Simulation summary

When ZnHg$_2$Te$_3$ (#24) is calculated with Stillinger-Weber (force field), the elastic Debye temperature is 131.4 K.

When BaMgPdCd (#160) is calculated with HSEsol, the elastic Debye temperature is 175.7 K.

When TiIn (P4/mmm) is calculated with r²SCAN, the elastic Debye temperature is 372.2 K.

We ran SOGGA11 on Na$_2$SrSiO$_4$ (#121) (remark: doubtful: it relaxed to a cell whose proportions differ from the given one's by over 8%) and found that its elastic Debye temperature is 333.5 K.

When In$_2$SSe$_2$ (#44) is calculated with PBEsol, the elastic Debye temperature is 178.3 K.

When MgPd$_2$Zn (#123) is calculated with PBEsol, the elastic Debye temperature is 325.9 K.

When MgSc$_2$SiO$_6$ (#146) is calculated with PBEsol, the elastic Debye temperature is 748.8 K.

When BaSrCo$_2$Ga$_2$Sn$_4$ (#38) is calculated with PBEsol, the elastic Debye temperature is 243.6 K.

When In$_2$Ga$_3$Sb$_5$ (#44) is calculated with PET-OMat-S (machine-learned potential), the elastic Debye temperature is 213.8 K.

When Ca$_2$SnSe$_3$ (#164) is calculated with PBEsol, the elastic Debye temperature is 290.9 K.

When CsK$_2$Nb$_3$O$_9$ (#156) is calculated with PBEsol, the elastic Debye temperature is 327.7 K.

We ran N12 on MgTi$_2$W (#123) and found that its elastic Debye temperature is 314.9 K.